First-principles data

crystal; symmetry; functional; result
MnCo5Ga2; P4/mmm; DFT (r2SCAN); "density 8.81 g/cm³; energy above competing phases -25 meV/atom; cohesive energy 4.24 eV/atom; states at Fermi level 0.38 per eV per atom"
ErPt3Ga2; P63/mmc; DFT (r2SCAN); "density 14.65 g/cm³; energy above competing phases -24 meV/atom; states at Fermi level 0.32 per eV per atom"